formula, space group, case, method, remark, result
zinc-blende BP, "F-43m, no. 216", "nitrogen at an interstitial site (N_i), q = -1", HSE06 (partly with r2SCAN force constants) + T-matrix, "not checked against measurements; from a small supercell, whose images affect the defect strongly; rough, as an atom is too loosely held to be harmonic", "lowest resonant phonon-scattering frequency (sharp or broad, from the scattering phase shifts) 1.9 THz"
α-cristobalite SiO2(101) with 4.9 single silanols per nm², -, "band of the umbrella of CH3 bonded to Si (3 modes per cell) at the reacting site before the step O-SiMe3* + MgCp2 → O-Mg(C5H5)* + Si(C5H5)Me3 (earlier: SiMe3(NMe2) binds at O-H and loses NMe2 as HNMe2), 1.6 nm² cell", PBEsol, "not checked against measurements; rough, from few k-points", "infrared intensity (per cell, summed over both in-plane directions) 99 km/mol"
Zn at the coincidence interface of Ru(0001) with N-terminated WC-type TaN(0001), -, "one solute atom per 1.01 nm², matched at 16:13 surface cells, rotated by 13.9°, TaN strained by 2.2% and 2.2%", r2SCAN, "not checked against measurements; an idealized interface, with no sites tried inside the TaN", segregation energy from a substitutional site in bulk Ru (negative if bound) (most stable site) -1.01 eV
β-Si3N4(0001) with 6.0 NH2/nm² and 6.0 NH/nm², -, "band of the C-H stretch of CH2 bonded to C and N (mixed with the symmetric C-H stretch of CH3 bonded to N; the lower in wavenumber of 2 such; 2 modes per cell) at the reacting site before the step N-Hf(NH2)(NEtMe)2* + NH3 → N-Hf(NH2)2(NEtMe)* + HNEtMe (earlier: Hf(NEtMe)4 binds at N-H and loses NEtMe as HNEtMe, then NH3 replaces the grafted group's NEtMe with NH2, releasing HNEtMe), 1.5 nm² supercell", r2SCAN+rVV10, not checked against measurements, "infrared intensity (per cell, field normal to the surface) 43 km/mol"